PBEsol predicts that rhombohedral HfO3Sn (R3m) has a formation energy of -2.62 eV atom⁻¹.
BEEF-vdW gives tetragonal CuIr3 (P4/mmm) a lowest optical phonon frequency at Γ (imaginary shown as negative) of 102.3 cm⁻¹.
PBEsol gives In2GaAl3As4Sb2 (Cm) a B0 of 58 GPa.
r²SCAN+SOC predicts that hexagonal TiZn2 (P-62m) has a formation energy of -0.21 eV atom⁻¹.